a Si dangling bond (backed by two Ge and one O) with added NH2 near the interface of HfO2/SiO2 on Si0.75Ge0.25(001) strained to Si (0.4 Å into the Si0.75Ge0.25 from interface 4, the lower (001) face of Si0.75Ge0.25 against SiO2) was studied in HSE (remark: one site in one model; the site was built around H, so may be tight; a lower structure may be missing; not checked against measurements), where its Eb (positive if bound) relative to an isolated NH2 radical at fixed charge 0 equals 4.28 eV, its binding energy (positive if bound) relative to a free NH2 radical (Fermi level at the VBM of Si0.75Ge0.25) equals 4.28 eV, its binding energy (positive if bound) relative to a free NH2 radical (Fermi level at mid-gap of Si0.75Ge0.25) equals 4.28 eV and its binding energy (positive if bound) relative to a free NH2 radical (Fermi level at the CBM of Si0.75Ge0.25) equals 4.06 eV.